Simulation summary

We ran AM05 on CaRuO4F (C2/m) and found that its N(E) within ~0.4 eV of EF is 0.513 states/eV per atom, its spin polarization ratio near the Fermi energy is 35.21 % and its largest local magnetic moment (spin contribution) is 0.493 μB.

When ScInS2 (P6_3/mmc) (under biaxial strain of -1.5% in the (0001) plane) is calculated with r²SCAN+rVV10, the V/N is 21.7 Å^3/atom.

We ran EV93 on MgZrNi2 (Fm-3m) (+1.5% shear, axes [001] and [110]) and found that its N(E) within ~0.2 eV of EF is 0.745 states/eV per atom and its average Fermi velocity is 4.394 10⁵ m/s.

We ran GGA-PBEsol on PtPdTe4 (P-3m1) and found that its electrical resistivity at 300 K is 18.7 uOhm cm.